First-principles data

When a defect pair of substitutional Sn on the Al site and a vacant Al site (SnAl–VAl) in aluminum arsenide (in the energetically most favorable arrangement on its migration route) is calculated with PBEsol (remark: a rival form or path lies close; not checked against measurements), the minimum principal component of the elastic dipole tensor, charge state -2, Fermi level at the valence band maximum (positive for expansion) is -4.8 eV, the median eigenvalue of Pij for q = -2 and EF = Ev (positive = lattice expansion) is -3.5 eV and the largest principal value of the elastic dipole tensor in charge state -2 with the Fermi level at the VBM (positive for lattice expansion) is -3.0 eV. When a vacant Sb site (VSb) in gallium antimonide (lowest formation energy configuration for each q) is calculated with DD-r2SCAN (remark: not checked against measurements), the minimum principal component of the elastic dipole tensor, charge state +1, Fermi level at the valence band maximum (positive for expansion) is -11.2 eV, the median eigenvalue of Pij for q = +1 and EF = Ev (positive = lattice expansion) is -0.8 eV and the largest principal value of the elastic dipole tensor in charge state +1 with the Fermi level at the VBM (positive for lattice expansion) is 0.4 eV. We ran HSE06 on a defect pair of substitutional Lu on the Hf site and substitutional W on the Hf site (LuHf–WHf) in monoclinic hafnium oxide (lowest formation energy configuration for each q) (remark: the supercell may bias an open shell's anisotropy; not checked against measurements) and found that its minimum principal component of the elastic dipole tensor, charge state -1, Fermi level at the valence band maximum (positive for expansion) is 0.1 eV, its median eigenvalue of Pij for q = -1 and EF = Ev (positive = lattice expansion) is 2.3 eV and its largest principal value of the elastic dipole tensor in charge state -1 with the Fermi level at the VBM (positive for lattice expansion) is 6.9 eV. We ran r2SCAN on Ge on Al's site next to interstitial O in α-Al2O3 in R-3c (in its lowest form at each charge) (remark: the pair may not be bound; not checked against measurements) and found that its minimum principal component of the elastic dipole tensor, charge state +1, Fermi level at the valence band maximum (positive for expansion) is 11.0 eV, its median eigenvalue of Pij for q = +1 and EF = Ev (positive = lattice expansion) is 15.1 eV and its largest principal value of the elastic dipole tensor in charge state +1 with the Fermi level at the VBM (positive for lattice expansion) is 20.2 eV. We ran DD-r2SCAN on a defect pair of substitutional Mg on the Al site and substitutional Si on the Al site (MgAl–SiAl) in rhombohedral perovskite lanthanum aluminate (lowest formation energy configuration for each q) (remark: rough, as the host's stress is far from linear; the supercell may bias an open shell's anisotropy; not checked against measurements) and found that its minimum principal component of the elastic dipole tensor, charge state +2, Fermi level at the valence band maximum (positive for expansion) is -1.9 eV, its median eigenvalue of Pij for q = +2 and EF = Ev (positive = lattice expansion) is 6.0 eV and its largest principal value of the elastic dipole tensor in charge state +2 with the Fermi level at the VBM (positive for lattice expansion) is 12.2 eV. We ran HSE06 on a defect pair of substitutional La on the Zr site and substitutional P on the Si site (LaZr–PSi) in zircon (ZrSiO4) (lowest formation energy configuration for each q) (remark: not checked against measurements) and found that its lowest principal elastic dipole moment at charge 0 (positive sign: defect expands the lattice) is 18.6 eV, its second-largest principal component of the elastic dipole tensor for charge state 0 (positive if the defect expands the lattice) is 22.6 eV and its elastic dipole tensor, max. principal value (q = 0, > 0 for expansion) is 23.1 eV. We ran HSE06 on Si on Hf's site next to W on Hf's site in HfZrO4 in Pc (an ordered alloy, in its lowest form at each charge) (remark: not checked against measurements) and found that its minimum principal component of the elastic dipole tensor, charge state +2, Fermi level at the valence band maximum (positive for expansion) is -20.0 eV, its median eigenvalue of Pij for q = +2 and EF = Ev (positive = lattice expansion) is -7.4 eV and its largest principal value of the elastic dipole tensor in charge state +2 with the Fermi level at the VBM (positive for lattice expansion) is 7.5 eV. We ran DD-r2SCAN on a defect pair of substitutional Fe on the Ga site and H in an interstitial position (Fe_Ga–H_i) in β-gallium oxide in C2/m (lowest formation energy configuration for each q) (remark: the supercell may bias an open shell's anisotropy; not checked against measurements) and found that its minimum principal component of the elastic dipole tensor, charge state +1, Fermi level at the valence band maximum (positive for expansion) is 4.7 eV, its median eigenvalue of Pij for q = +1 and EF = Ev (positive = lattice expansion) is 5.1 eV and its largest principal value of the elastic dipole tensor in charge state +1 with the Fermi level at the VBM (positive for lattice expansion) is 6.8 eV. When a defect pair of substitutional Se on the As site and a vacant As site (SeAs–VAs) in CuAu-type InGaAs2 (ordered alloy, lowest-energy configuration along the migration path) is calculated with r2SCAN (remark: the pair may not be bound; a rival form or path lies close; not checked against measurements), the minimum principal component of the elastic dipole tensor, charge state +2, Fermi level at the valence band maximum (positive for expansion) is -6.6 eV, the median eigenvalue of Pij for q = +2 and EF = Ev (positive = lattice expansion) is -3.0 eV and the largest principal value of the elastic dipole tensor in charge state +2 with the Fermi level at the VBM (positive for lattice expansion) is 6.0 eV. When a defect pair of a Si antisite on the Hf site and a Si antisite on the Hf site (SiHf–SiHf) in zircon-type hafnium silicate (lowest formation energy configuration for each q) is calculated with r2SCAN (remark: not checked against measurements), the lowest principal elastic dipole moment at charge 0 (positive sign: defect expands the lattice) is -45.3 eV, the second-largest principal component of the elastic dipole tensor for charge state 0 (positive if the defect expands the lattice) is -10.8 eV and the elastic dipole tensor, max. principal value (q = 0, > 0 for expansion) is 4.5 eV. When Ge on Si's site next to Hf on Si's site in beta-Si3N4 in P63/m (in its lowest form at each charge) is calculated with r2SCAN (remark: not checked against measurements), the minimum principal component of the elastic dipole tensor, charge state -2, Fermi level at the valence band maximum (positive for expansion) is 9.5 eV, the median eigenvalue of Pij for q = -2 and EF = Ev (positive = lattice expansion) is 25.7 eV and the largest principal value of the elastic dipole tensor in charge state -2 with the Fermi level at the VBM (positive for lattice expansion) is 41.9 eV. We ran PBEsol on a defect pair of substitutional Be on the B site and a vacant B site (BeB–VB) in c-boron nitride (in the energetically most favorable arrangement on its migration route) (remark: the pair may not be bound; not checked against measurements) and found that its minimum principal component of the elastic dipole tensor, charge state -4, Fermi level at the valence band maximum (positive for expansion) is 16.5 eV, its median eigenvalue of Pij for q = -4 and EF = Ev (positive = lattice expansion) is 16.8 eV and its largest principal value of the elastic dipole tensor in charge state -4 with the Fermi level at the VBM (positive for lattice expansion) is 17.0 eV. We ran r2SCAN on a defect pair of substitutional Be on the Si site and O in an interstitial position (Be_Si–O_i) in 4H-silicon carbide (lowest formation energy configuration for each q) (remark: not checked against measurements) and found that its lowest principal elastic dipole moment at charge 0 (positive sign: defect expands the lattice) is -6.9 eV, its second-largest principal component of the elastic dipole tensor for charge state 0 (positive if the defect expands the lattice) is 8.4 eV and its elastic dipole tensor, max. principal value (q = 0, > 0 for expansion) is 19.9 eV. We ran DD-r2SCAN on a defect pair of Sb on a lattice site and C in an interstitial position (Sb_Si–C_i) in silicon (lowest formation energy configuration for each q) and found that its minimum principal component of the elastic dipole tensor, charge state +1, Fermi level at the valence band maximum (positive for expansion) is 3.7 eV, its median eigenvalue of Pij for q = +1 and EF = Ev (positive = lattice expansion) is 11.6 eV and its largest principal value of the elastic dipole tensor in charge state +1 with the Fermi level at the VBM (positive for lattice expansion) is 22.9 eV. We ran DD-r2SCAN on substitutional Sc on the Sn site (ScSn) in cassiterite (tin dioxide) (lowest formation energy configuration for each q) (remark: the supercell may bias an open shell's anisotropy; not checked against measurements) and found that its minimum principal component of the elastic dipole tensor, charge state +1, Fermi level at the valence band maximum (positive for expansion) is -2.7 eV, its median eigenvalue of Pij for q = +1 and EF = Ev (positive = lattice expansion) is 6.9 eV and its largest principal value of the elastic dipole tensor in charge state +1 with the Fermi level at the VBM (positive for lattice expansion) is 15.3 eV. We ran r2SCAN on a defect pair of substitutional F on the O site and substitutional Sr on the Zr site (FO–SrZr) in baddeleyite (zirconia) (lowest formation energy configuration for each q) (remark: not checked against measurements) and found that its minimum principal component of the elastic dipole tensor, charge state -1, Fermi level at the valence band maximum (positive for expansion) is 10.7 eV, its median eigenvalue of Pij for q = -1 and EF = Ev (positive = lattice expansion) is 15.1 eV and its largest principal value of the elastic dipole tensor in charge state -1 with the Fermi level at the VBM (positive for lattice expansion) is 22.3 eV.